DFT results

- monoclinic hafnium dioxide (space group P2<sub>1</sub>/c), C-on-O substitution complexed with a Ti-on-Hf substitution (C<sub>O</sub>–Ti<sub>Hf</sub>), charge -1, spin 1/2, on the O site with 4 Hf at a mean 2.20 Å, about C1 symmetry, nucleus: O with 3 Hf at 2.09 to 2.22 Å and 1 Ti at 2.36 Å, 2.64 Å from the atom with the most spin: HSE06 (remark: this charge is never the stable one) PAW-sphere p spin population of the atom 0.018 electrons
- alpha-aluminium oxide (space group R-3c), C-on-O substitution complexed with a Cu interstitial defect (C<sub>O</sub>–Cu<sub>i</sub>), charge +1, spin 1, about C1 symmetry, nucleus: O with 4 Al at 1.92 to 2.07 Å and 1 Cu at 2.10 Å, 2.8 Å from the atom with the most spin: HSE06 PAW-sphere p spin population of the atom 0.046 electrons